When the band of the C-C stretch of CH3 bonded to C (one mode per cell) at the reacting site after the step O-SiMe3* + AlMe2(OiPr) → O-AlMe(OiPr)* + SiMe4 (earlier: SiMe3(NMe2) binds at O-H and loses NMe2 as HNMe2) on hydroxylated (101) face of α-cristobalite SiO2 with 4.9 OH nm⁻² present as single silanols (1.6 nm² cell) is calculated with rev-vdW-DF2 (remark: such values missed their lab check in r2SCAN+rVV10; the product may have lower forms), the harmonic frequency is 842 1/cm.